Simulation summary

When RaTe2 (C2/c) is calculated with r2SCAN + spin-orbit coupling, the valence spin splitting is 0.00 meV, the valence spin splitting coefficient α is 0.00 eV Å, the conduction spin splitting is 0.00 meV and the conduction spin splitting coefficient α is 0.00 eV Å.